formula, case, method, remark, result
glassy Hf0.83Lu0.17O0.766N0.766, -, r²SCAN+rVV10, a learned potential made the glass, density d 10.2 g/cm³
amorphous N46Si46H8 at 2.984 g/cm³, -, r²SCAN+rVV10, a learned potential made the glass, pressure 3.4 GPa
melt-quenched amorphous W76Zr24, -, r²SCAN, a learned potential made the glass; some cells are partly ordered; this method failed its lab check, κ_total at 300 K 5.55 W/m·K; κe at 300 K 4.99 W/m·K; κ_lat at T = 300 K 0.56 W/m·K
amorphous Al41Si35Ba24 oxide, -, r²SCAN+rVV10, a learned potential made the glass; this method failed its lab check; its conductivities tend to be low, Allen-Feldman thermal conductivity at 600 K 0.809 W/m·K
glassy Ge42S33Se25, -, r²SCAN with HSE06's shift, "a learned potential made the glass; this method failed a lab check: Tauc gap, between like materials", calculated optical band gap (Tauc) 1.466 eV
amorphous La2O3, "Ti on La's site, mean over sites", HSE06, this method failed its lab check; a learned potential made the glass, effective Hubbard correlation energy U of the defect in the 0 charge state 0.64 eV
glassy Ge28Ga19Se53, -, r²SCAN+rVV10, a learned potential made the glass; this method failed its lab check; its conductivities tend to be low, kAF (T = 300 K) 0.222 W/m·K; thermal diffusivity α at 300 K 0.148 mm²/s
glassy As24Se76, -, r²SCAN, a learned potential made the glass, zero-frequency dielectric constant 9.118
glassy Al40O60, "H_O center, site-averaged", HSE06, this method failed its lab check; a learned potential made the glass, donor level (+1/0) above Ev 5.27 eV; donor ionization energy (+1/0) 0.19 eV; acceptor ionization energy (0/−1) 4.38 eV; acceptor level (0/−1) below Ec 1.09 eV; transition level (+1/−1) above Ev 4.82 eV; transition level (+1/−1) below Ec 0.64 eV
amorphous SiO2, "W on Si's site, mean over sites", r²SCAN, the same calculation in HSE06 failed its lab check; a learned potential made the glass, double donor level (+2/+1) above Ev 1.39 eV; donor level (+1/0) above Ev 3.30 eV; acceptor ionization energy (0/−1) 5.10 eV
amorphous HfO2, "Be on Hf's site, mean over sites, Fermi level at the valence band's top, against hcp Be and hcp Hf", r²SCAN, the same calculation in HSE06 failed its lab check; a learned potential made the glass, defect formation enthalpy in charge state 0 6.55 eV; defect formation enthalpy in charge state -1 7.96 eV; defect formation enthalpy in charge state -2 8.61 eV
amorphous ZnSnO3, Ti on Sn's site, HSE06, this method missed its lab check; a learned potential made the glass, "trap level σ over sites (vertical transition +1 → 0, energies from Ev) 0.16 eV"
glassy 30.5Ta2O5–25.8La2O3–43.8HfO2 (mol%), -, r²SCAN+rVV10, a learned potential made the glass, high-frequency relative permittivity (ε∞) 4.23; zero-frequency dielectric constant 20.4
glassy 52.5SiO2–25Al2O3–22.5ZrO2 (mol%), -, r²SCAN+rVV10, a learned potential made the glass, specific heat capacity in the harmonic approximation at 500 K 0.844 J/g·K; specific heat capacity in the harmonic approximation at 600 K 0.891 J/g·K
amorphous Ge35Sb35Se30, -, r²SCAN+rVV10, a learned potential made the glass, density d 5.39 g/cm³
glassy 82.4SiO2–17.6P2O5 (mol%), -, r²SCAN+rVV10, a learned potential made the glass, mean Born effective charge (BEC) on oxygen atoms -1.56 e; mean Born effective charge (BEC) on phosphorus atoms 3.42 e; mean Born effective charge (BEC) on silicon atoms 3.35 e
glassy Hf16.67Si16.67O66.67, "C_i center, site-averaged", r²SCAN, the same calculation in HSE06 failed its lab check; a learned potential made the glass, triple donor level (+3/+2) above Ev -0.03 eV; double donor level (+2/+1) above Ev 2.73 eV; donor level (+1/0) above Ev 2.13 eV; acceptor ionization energy (0/−1) 2.93 eV; double acceptor level (−1/−2) above Ev 3.18 eV; triple acceptor level (−2/−3) above Ev 3.95 eV
amorphous C95B5 at 3.021 g/cm³, -, r²SCAN+rVV10, a learned potential made the glass, pressure 0.8 GPa
glassy Y0.43Si0.38Al0.19O1.449N0.161, -, a learned potential, -, volumetric mass density 3.853 g/cm³; number of atoms per unit volume 76.198 atoms/nm³; mean cation coordination number 5.182
glassy 86GeO2–14TiO2 (mol%), -, r²SCAN+rVV10, a learned potential made the glass, volumetric mass density 3.563 g/cm³; elastic modulus 44.812 GPa; mean cation coordination number 4.115; average bond length 1.764 Å; ΔEf -1.922 eV per atom
amorphous Si48Y27Mg25 oxide, -, HSE06, a learned potential made the glass, calculated electronic band gap taking tail states into account 5.625 eV
glassy 41.8La2O3–58.2SiO2 (mol%), -, r²SCAN, a learned potential made the glass, zero-frequency dielectric constant 16.395
glassy 62.6SnO2–25.7ZnO–11.7In2O3 (mol%), -, r²SCAN+rVV10, a learned potential made the glass, high-frequency relative permittivity (ε∞) 4.33; zero-frequency dielectric constant 14.8
melt-quenched amorphous Ni50Mo32W18, -, r²SCAN, a learned potential made the glass; some cells are partly ordered, specific heat capacity in the harmonic approximation at 500 K 0.261 J/g·K; specific heat capacity in the harmonic approximation at 600 K 0.263 J/g·K
amorphous La76Sc24 oxide, -, r²SCAN+rVV10, a learned potential made the glass, specific heat capacity in the harmonic approximation at 100 K 0.183 J/g·K; specific heat capacity in the harmonic approximation at 150 K 0.262 J/g·K; specific heat capacity in the harmonic approximation at 200 K 0.315 J/g·K; specific heat capacity in the harmonic approximation at 250 K 0.350 J/g·K; specific heat capacity in the harmonic approximation at 300 K 0.374 J/g·K; specific heat capacity in the harmonic approximation at 400 K 0.401 J/g·K
amorphous Si35N33H21C11 at 2.658 g/cm³, -, r²SCAN+rVV10, a learned potential made the glass, specific heat capacity in the harmonic approximation at 500 K 1.10 J/g·K; specific heat capacity in the harmonic approximation at 600 K 1.19 J/g·K
glassy 78.8HfO2–21.2Al2O3 (mol%), -, r²SCAN+rVV10, a learned potential made the glass, specific heat capacity in the harmonic approximation at 100 K 0.126 J/g·K; specific heat capacity in the harmonic approximation at 150 K 0.194 J/g·K; specific heat capacity in the harmonic approximation at 200 K 0.251 J/g·K; specific heat capacity in the harmonic approximation at 250 K 0.295 J/g·K; specific heat capacity in the harmonic approximation at 300 K 0.328 J/g·K; specific heat capacity in the harmonic approximation at 400 K 0.372 J/g·K
glassy 56.2Al2O3–34.4SiO2–9.4BaO (mol%), -, r²SCAN+rVV10, a learned potential made the glass, volumetric mass density 3.130 g/cm³; elastic modulus 109.551 GPa; mean cation coordination number 4.622; average bond length 1.889 Å; ΔEf -3.170 eV per atom
amorphous P12Te88, -, r²SCAN+rVV10, a learned potential made the glass, volumetric mass density 5.507 g/cm³; elastic modulus 20.605 GPa; average atomic coordination 2.297; average bond length 2.745 Å; ΔEf 0.140 eV per atom
amorphous Ag11Te89, -, r²SCAN+rVV10, a learned potential made the glass; this method failed its lab check; its conductivities tend to be low, Allen-Feldman thermal conductivity at 600 K 0.165 W/m·K
glassy 77HfO2–23TiO2 (mol%), -, r²SCAN+rVV10, a learned potential made the glass, specific heat capacity in the harmonic approximation at 100 K 0.126 J/g·K; specific heat capacity in the harmonic approximation at 150 K 0.191 J/g·K; specific heat capacity in the harmonic approximation at 200 K 0.243 J/g·K; specific heat capacity in the harmonic approximation at 250 K 0.282 J/g·K; specific heat capacity in the harmonic approximation at 300 K 0.311 J/g·K; specific heat capacity in the harmonic approximation at 400 K 0.348 J/g·K
glassy Al0.45Si0.44Sc0.11O1.047N0.449, -, HSE06, a learned potential made the glass, calculated electronic band gap taking tail states into account 4.280 eV